Ir(111), with a quarter layer of O in fcc hollows (2×2), Sn atom (bonded to 4 Cl, and to Ir of the surface) of intact adsorbed SnCl4, coverage 0.98 per nm²
functional: RPBE ΔSCF on r²SCAN+rVV10 geometries
remark: not checked against measurements; at best metastable, as a reacted form is lower
core-level Sn 3d5/2 binding-energy shift (relative to Sn bonded to 4 Cl in gaseous SnCl4, after adding the adsorbate-free surface's work function): -3.50 eV

OH/H-terminated Si(100)-(2×1) (one of each per dimer, all OH on the same side of the dimer row), Sn atom (in Cl3Sn; bonded to 3 Cl, and to Si of the surface) of reacted SnCl4 (split into Cl3Sn (on Si) and Cl (on Si)), coverage 0.85 × 10¹⁴ cm⁻²
functional: HSE06 ΔSCF on r²SCAN+rVV10 geometries
remark: not checked against measurements; the surface is metastable, as it has a lower form; other products may be lower; less sure, as electrons probably drifted into a level that the hole pulls down
core-level Sn 3d5/2 binding-energy shift (relative to Sn bonded to 4 Cl in gaseous SnCl4): -3.34 eV